DFT-r2SCAN gives VRh6Pd in P4/mmm, no. 123 a plasma frequency of 5.91 eV, a rms Fermi velocity of 4.40 ×10⁵ m/s, a resistivity times mean free path of 6.71 ×10⁻¹⁶ Ω m², a lowest plasma frequency of 5.19 eV, a highest plasma frequency of 6.23 eV and a resistivity times mean free path along best axis of 6.15 ×10⁻¹⁶ Ω m².
r2SCAN+rVV10 gives C18H15NO2 in P-1, no. 2 an electrons per atom (filled shells, C 2p) of 2.8, a band centre from the valence band top (filled shells, C 2p) of -4.49 eV, an electrons per atom (filled shells, H 1s) of 0.7, a band centre from the valence band top (filled shells, H 1s) of -5.09 eV, an electrons per atom (filled shells, O 2p) of 4.6 and a band centre from the valence band top (filled shells, O 2p) of -3.03 eV.
DFT-r2SCAN gives PdPt2Bi in Imma, no. 74 a volume of 18 Å³ per atom.
DFT-r2SCAN gives Ca4RhAg in P4/mmm, no. 123 a unscreened plasma energy of free electrons of 2.91 eV, a lowest plasmon of 9.02 eV, a plasmonic quality −ε1/ε2 at 633 nm of 0.90, a sunlight absorbed by an opaque piece of 39 %, a daylight through a 10 nm film of 43 % and a width of hyperbolic range of 0.00 eV.
DFT-r2SCAN gives Ti2V4As3N3 in C2/c a formation energy of -1.1 eV per atom.
r2SCAN shifted to the HSE06 gap + SOC gives CsRb2At3 in P-3m1, no. 164 an onset of direct absorption at 1 per μm of 3.19 eV, a computed onset above band gap of 0.02 eV, an onset of direct absorption at 10 per μm of 4.31 eV, a direct absorption at 589 nm of 0.00 per μm and an efficiency of an ideal solar cell 0.5 μm thick by direct absorption of 2.8 %.
DFT-r2SCAN gives RhSe2 in Pnnm, no. 58 an absorption of a small sphere in water (400 to 700 nm) of 9.2 μm²/μm³ and an absorption of a small sphere in water (700 to 1350 nm) of 9.5 μm²/μm³.
r2SCAN+rVV10 gives Ba2MgGa in R3m, no. 160 a states at the Fermi level of 0.63 per eV per atom.
r2SCAN+U+rVV10 gives K2LiMnBr5 in Cmc21, no. 36 a mean Bader basin volume (K) of 21.1 Å³, a mean Bader basin volume (Li) of 4.2 Å³, a mean Bader basin volume (Mn) of 14.4 Å³ and a mean Bader basin volume (Br) of 40.2 Å³.
r2SCAN+rVV10 gives Rb3Mg2PuCl9 in P-3m1, no. 164 an electron mass (in the ab plane) of 0.41 m_e and an electron mass (along c) of 0.34 m_e.
DFT-HSE06 predicts that CH5ClN6 in P21/c has a computed band gap of 5.5 eV.
r2SCAN+U predicts that Li4Fe3Cr3Sn2O16 in P1 has an energy above hull of 44 meV/atom, a density of 4.86 g/cm³ and a formation energy with spin-orbit coupling of -2.028 eV/atom.